DFT results

When Hf2GeN (P6_3/mmc) (-2.4% biaxial strain in the (0001) plane) is calculated with rev-vdW-DF2, the density of states within about 0.2 eV of the Fermi level is 0.333 states/eV per atom, the energy relative to the unstrained cell is 11.29 meV/atom and the mean in-plane stress, positive in tension is -5.364 GPa.

We ran GAM on RbSnInF6 (P1) and found that its hole mass (harmonic mean over directions) is 3.050 m_e.

We ran HSE06 hybrid DFT on Au4Ag2ZnCd (I4/mmm) and found that its density of states within about 0.2 eV of the Fermi level is 0.217 states/eV per atom.

When La3As2Se (C2/m) is calculated with r²SCAN+SOC, the volume is 29.3 Å³ per atom.

We ran HSE06 hybrid DFT on Ti2MoAlN2 (Imm2) (at 4 GPa) and found that its volume is 11.7 Å³ per atom.

We ran HSE06 hybrid DFT on MgHgBeS3 (Imm2) (-1.5% biaxial strain in the (001) plane) and found that its calculated smallest direct gap is 2.559 eV, its energy relative to the unstrained cell is 2.352 meV/atom and its mean in-plane stress, positive in tension is -1.243 GPa.

We ran HSE06 hybrid DFT on ScCl3 (Pm-3m) and found that its calculated smallest direct gap is 4.629 eV.

When IrRh (P-6m2) is calculated with DFT (PBEsol), the resistivity times mean free path, ρλ (in the basal plane) is 4.791 10⁻¹⁶ Ω m² and the resistivity times mean free path, ρλ (along c) is 3.087 10⁻¹⁶ Ω m².

Experiment gives unstrained HfO2 (phase not stated) a smallest direct gap of 5.9 eV. When rutile HfO2 (P4_2/mnm) (+1% biaxial strain in the (001) plane) is calculated with HSE06 hybrid DFT, the calculated smallest direct gap is 5.537 eV.

We ran r2SCAN meta-GGA on Na2Bi2O2SSe (P4mm) (+1.5% uniaxial strain along [001]) and found that its volume is 19.3 Å³ per atom.

When ordered Sn0.5Ge0.5S2 (I-4) (+1.5% biaxial strain in the (100) plane) is calculated with HSE06 hybrid DFT, the calculated smallest direct gap is 3.327 eV.

When MgPtIn (I4mm) is calculated with DFT (PBEsol), the volume is 17.7 Å³ per atom.